DFT results

chalcopyrite LiGaTe<sub>2</sub> (I-42d, No. 122) by G0W0 from r2SCAN -> offset of the lowest direct bandgap above the fundamental bandgap in one-shot GW before excitonic corrections 0.09 eV
CsNaSbClF6 (Cmc21) by G0W0 from r2SCAN -> offset of the lowest direct bandgap above the fundamental bandgap in one-shot GW before excitonic corrections 0.00 eV
double perovskite Ba2ScNbO6 (Fm-3m) by G0W0 from r2SCAN -> offset of the lowest direct bandgap above the fundamental bandgap in one-shot GW before excitonic corrections 0.00 eV
Ge<sub>2</sub>ON<sub>2</sub> (Cmc2<sub>1</sub>, No. 36) by G0W0 from r2SCAN -> offset of the lowest direct bandgap above the fundamental bandgap in one-shot GW before excitonic corrections 0.21 eV
Cs<sub>2</sub>KB<sub>6</sub>O<sub>10</sub>Br (Cm, No. 8) by G0W0 from r2SCAN -> offset of the lowest direct bandgap above the fundamental bandgap in one-shot GW before excitonic corrections 0.00 eV
Ca<sub>4</sub>Ta<sub>2</sub>O<sub>9</sub> (P-3c1, No. 165) by G0W0 from r2SCAN -> offset of the lowest direct bandgap above the fundamental bandgap in one-shot GW before excitonic corrections 0.00 eV
Mg<sub>2</sub>AlGe<sub>2</sub>P<sub>5</sub> (C222<sub>1</sub>, No. 20) by G0W0 from r2SCAN -> offset of the lowest direct bandgap above the fundamental bandgap in one-shot GW before excitonic corrections 0.13 eV
orthorhombic perovskite SrHfO<sub>3</sub> (Pnma, No. 62) by G0W0 from r2SCAN -> offset of the lowest direct bandgap above the fundamental bandgap in one-shot GW before excitonic corrections 0.04 eV
NaCl-type RaO by G0W0 from r2SCAN -> offset of the lowest direct bandgap above the fundamental bandgap in one-shot GW before excitonic corrections 0.00 eV